DD-PBE0 on HSE06 geometries gives interstitial Co in diamond cubic Si (Fd-3m) (charge 0, spin 1/2, about D3d symmetry, nucleus: Co with 6 Si at 2.33 Å, part of the defect and with the most spin) (remark: not HSE06's ground state) a local spin population from Voronoi analysis of 1.101 electrons. HSE06 on r2SCAN+rVV10 geometries predicts that wurtzite AlN with Mg on 8.33% of the cation sites and Hf on 8.33% of the cation sites ((0001) film at -1% biaxial strain, one quasi-random Al40Mg4Hf4N48 cell, uniform polarization reversal through the layered hexagonal structure) (remark: not checked against measurements) has a polarization switching barrier of 394.8 meV per formula unit. optB88-vdW//rev-vdW-DF2 gives the reaction CCCHCHO* + O* → CCCHCO* + OH* on Ir(100) (remark: the same calculation in rev-vdW-DF2 missed its lab check) an activation barrier from reactants adsorbed at infinite separation of 1.41 eV. harmonic transition-state theory on rev-vdW-DF2 predicts that the elementary step RhCl(CO)<sub>2</sub>* → Rh(CO)<sub>2</sub>* + Cl* on RhAl(110) (Al/Rh termination) precovered with 5.9 Cl nm⁻² (1.01 nm² cell) (remark: this method missed its lab check on clean surfaces' barriers; an adsorbed state may be short-lived; the saddle has no imaginary mode on a rigid slab; may be too fast, as any rise to the separated fragments isn't counted) has a log10 of the forward rate constant in s⁻¹ at 200 °C of 12.7, a log10 of the forward rate constant in s⁻¹ at 300 °C of 12.6 and a log10 of the forward rate constant in s⁻¹ at 400 °C of 12.6.